Simulation summary

[DFT (r2SCAN)] orthorhombic In₇AlP₄As₄ (Cmm2), neutral indium-on-arsenic antisite (next to 1 Al and 3 In), 32-atom cell: avg. 1NN radial relaxation around the defect (+ outward, − inward) = 0.141 Å, displacement d_max of the most displaced host atom = 0.263 Å
[DFT (r2SCAN)] tetragonal Sc₃HfZn₄ (P4/mmm), neutral scandium-on-hafnium antisite, 32-atom cell: avg. 1NN radial relaxation around the defect (+ outward, − inward) = 0.009 Å, displacement d_max of the most displaced host atom = 0.021 Å
[DFT (LDA)] BiTaO4 (P-1), Lu substituting for Bi (site 2 of 2), 1 in 4 (remark: doubtful: it includes the strain energy of another functional's geometry): substitutional energy = -5.84 eV
[r²SCAN+rVV10] tetragonal V₃Cr₅ (P4/mmm), neutral interstitial oxygen atom, 32-atom cell: electronic DOS in a window of about ±0.4 eV centered on the Fermi energy = 0.606 states/eV per atom
[DFT-PBEsol] monoclinic AgAu₃Sn (C2/c): minimum atomic pair distance r_min = 2.885 Å
[DFT (r2SCAN)] rhombohedral BaNi₂Ge (R3̄m), (112̄0)-oriented surface, 8.2 Å film: computed bandgap energy = 0.00 eV
[DFT (r2SCAN)] orthorhombic Cd₃HgSe₄ (Amm2): atomic volume = 29.1 Å³ per atom
[HISS] Nb2VS6 (P-31m) (remark: doubtful): computed bandgap energy = 0.29 eV
[DFT-PBEsol] AlPS3Se (P1), Br substituting for S (site 2 of 3), 1 in 18: substitutional energy = 0.55 eV
[DFT (r2SCAN)] monoclinic Mg₂Zn₂Se₃Te (Cm): E_f = -1.05 eV/atom
[DFT (r2SCAN)] IrNi5 (Amm2): net spin moment = 0.76 μB/atom
[DFT (LDA)] Zr3Hf3Ge2P (P-62m): electronic DOS in a window of about ±0.4 eV centered on the Fermi energy = 0.414 states/eV per atom
[BLYP] tetragonal Ba₂MgAl₃Ge₄ (P4̄m2), neutral vacant aluminum site (4-fold site), 30-atom cell, from the pure elements (remark: doubtful: it includes the strain energy of another functional's geometry): formation energy = -0.65 eV
[DFT (r2SCAN)] orthorhombic MgScPt (Pnma), (001)-oriented surface, 8.3 Å film: WF = 3.39 eV
[rev-vdW-DF2] CuIn2AsS2 (I-4m2), (100) surface, 4.1 Å film: valence band maximum below the vacuum level = 5.19 eV
[hybrid DFT (HSE06)] rhombohedral Nb₂CuAl₃ (R3̄m), lead atom occupying an aluminum lattice site, 1 in 12: computed electronic gap between occupied and empty levels = 0.000 eV